First-principles data

Task: estimate the r2SCAN+rVV10 result for the (211) surface of Zr₃AlO in Pm-3m.
Answer: surface energy per unit area 1.72 J/m^2

Task: estimate the r2SCAN meta-GGA result for the (111) surface of Ti₂Si₃ in Fmmm.
Answer: surface energy per unit area 1.47 J/m^2

Q: What does r2SCAN+rVV10 give for the (311) surface of BiSe₂ in C2/m?
A: The surface energy per unit area is 0.43 J/m^2.

Task: estimate the r2SCAN meta-GGA result for the (0001) surface of RbAu₃Se₂ in P-3m1.
Answer: surface energy per unit area 0.14 J/m^2

Task: estimate the r2SCAN+rVV10 result for the (211) surface of cubic KZnF₃.
Answer: surface energy per unit area 0.80 J/m^2

Task: estimate the r2SCAN meta-GGA result for the (211) surface of Pr3Si2 in P4/mbm.
Answer: surface energy per unit area 1.02 J/m^2

Q: What does r2SCAN meta-GGA give for the (10-10) surface of Co₂Ga₃ in P-3m1?
A: The surface energy per unit area is 1.43 J/m^2.

Task: estimate the r2SCAN meta-GGA result for the (121) surface of ScAu₄ in I4/m.
Answer: surface energy per unit area 1.19 J/m^2

Task: estimate the r2SCAN+rVV10 result for the (511) surface of BiIn₃Te₃ in Cm.
Answer: surface energy per unit area 0.40 J/m^2

Q: What does r2SCAN meta-GGA give for the (112) surface of La₂MoO₆ in I4₁/acd?
A: The surface energy per unit area is 0.70 J/m^2.

Q: What does r2SCAN meta-GGA give for the (310) surface of LuRu in Pm-3m?
A: The surface energy per unit area is 1.99 J/m^2.

Q: What does r2SCAN meta-GGA give for the (10-1) surface of double perovskite Ca₂ScSbO₆?
A: The surface energy per unit area is 1.47 J/m^2.

Q: What does r2SCAN meta-GGA give for the (001) surface of FeCo₆Ga₃ in P2₁/m?
A: The surface energy per unit area is 2.04 J/m^2.

Q: What does r2SCAN meta-GGA give for the (10-14) surface of La2OSeF2 in R-3m?
A: The surface energy per unit area is 0.57 J/m^2.

Task: estimate the r2SCAN meta-GGA result for the (101) surface of Sr₃CaHf₄O₁₂ in Pm.
Answer: surface energy per unit area 1.33 J/m^2

Q: What does r2SCAN meta-GGA give for the (10-11) surface of BaAg₂ in P6/mmm?
A: The surface energy per unit area is 0.52 J/m^2.

Q: What does r2SCAN meta-GGA give for the (111) surface of LaMg₂Si₂ in P4/mmm?
A: The surface energy per unit area is 0.97 J/m^2.

Q: What does r2SCAN meta-GGA give for the (116) surface of DyNi₂P₂ in I4/mmm (nonmagnetic calculation)?
A: The surface energy per unit area is 1.30 J/m^2.

Q: What does r2SCAN+rVV10 give for the (111) surface of Cu4MnTe4 in I-42m?
A: The surface energy per unit area is 0.52 J/m^2.

Q: What does r2SCAN+rVV10 give for the (212) surface of Ag4Zn3Al2 in P-1?
A: The surface energy per unit area is 1.18 J/m^2.

Task: estimate the r2SCAN+D4 result for the (001) surface of Nb₃Te₂ in I4/mmm.
Answer: surface energy per unit area 0.18 J/m^2

Q: What does r2SCAN+rVV10 give for the (110) surface of CsLuHgTe3 in Cmcm (remark: perhaps lowered by a distortion)?
A: The surface energy per unit area is 0.40 J/m^2.

Q: What does r2SCAN meta-GGA give for the (2-10) surface of Ba₁₇Cr₁₂RhS₃₆ in P1?
A: The surface energy per unit area is 0.56 J/m^2.

Q: What does r2SCAN+U give for the (11-20) surface of Sc2In4O9 in P-3c1?
A: The surface energy per unit area is 1.54 J/m^2.